DFT results

[DFT (r2SCAN)] Ru interstitial in a-La2Si2O7, charge +2 e, most stable site in each amorphous cell, cell-averaged (remark: this method missed its lab check; a learned potential made the glass): d_min(Ru–X), X = any neighbouring atom = 1.90 Å